BaPb2Bi2 (space group R-3m, #166) / r2SCAN, intrinsic part, bands filled at 300 K / spin Hall conductivity σ_SH from the r2SCAN meta-GGA 42 ħ/e S/cm / r²SCAN intrinsic SHC for a spin current polarized along its flow direction 76 ħ/e S/cm
SrAuSb (space group P63/mmc, #194) / r2SCAN, intrinsic part, bands filled at 300 K / spin Hall conductivity σ_SH from the r2SCAN meta-GGA 207 ħ/e S/cm / r²SCAN intrinsic SHC for a spin current polarized along its flow direction 286 ħ/e S/cm